orthorhombic AlGeMn$_{6}$Ti$_{4}$ (No. 38) | r²SCAN | elastic shear modulus: 86 GPa | Young's modulus of elasticity: 191 GPa
triclinic CrNa$_{4}$O$_{12}$OsW$_{2}$ (No. 2) | r2SCAN+U | elastic shear modulus: 100 GPa | Young's modulus of elasticity: 243 GPa
tetragonal BiNp$_{2}$Pt$_{2}$ (No. 127) | r²SCAN | elastic shear modulus: 33 GPa | Young's modulus of elasticity: 90 GPa
CoMo6Te6 (C2/m) | r2SCAN+rVV10 | elastic shear modulus: 16 GPa | Young's modulus of elasticity: 43 GPa
tetragonal IrMn$_{3}$ (No. 139) | r²SCAN | elastic shear modulus: 83 GPa | Young's modulus of elasticity: 207 GPa
ThIrCu (Pnma) | r²SCAN | elastic shear modulus: 39 GPa | Young's modulus of elasticity: 108 GPa
cubic Co$_{8}$Fe$_{7}$Hf (No. 221) | r²SCAN | elastic shear modulus: 111 GPa | Young's modulus of elasticity: 279 GPa
trigonal K$_{3}$Nb$_{2}$Te$_{8}$Ti$_{2}$Tl (No. 164) | r²SCAN | elastic shear modulus: 26 GPa | Young's modulus of elasticity: 64 GPa
Ir2NbGa (I4/mmm) | r²SCAN | elastic shear modulus: 89.9 GPa | Young's modulus of elasticity: 242 GPa
Ti3MoAl2 (P4/mmm) | r²SCAN | elastic shear modulus: 56.4 GPa | Young's modulus of elasticity: 148 GPa
tetragonal aluminum phosphate (No. 82) | r²SCAN | elastic shear modulus: 24 GPa | Young's modulus of elasticity: 52 GPa [expt.: AlPO4 (berlinite, P3121): shear modulus = 33 GPa (298 K, isotropic average, constant electric field)]
tetragonal CuFeMn$_{2}$N (No. 123) | r²SCAN | elastic shear modulus: 62 GPa | Young's modulus of elasticity: 163 GPa
monoclinic Mn$_{2}$O$_{5}$Ti (No. 9) | r2SCAN+U | elastic shear modulus: 57 GPa | Young's modulus of elasticity: 155 GPa
cubic ClRhS (No. 216) | r²SCAN | elastic shear modulus: 19 GPa | Young's modulus of elasticity: 50 GPa
tetragonal FeLi$_{2}$O$_{4}$V (No. 119) | r2SCAN+U | elastic shear modulus: 96 GPa | Young's modulus of elasticity: 236 GPa
triclinic Br$_{5}$GdLuRuY$_{2}$ (No. 1) | r2SCAN+U | elastic shear modulus: 15 GPa | Young's modulus of elasticity: 36 GPa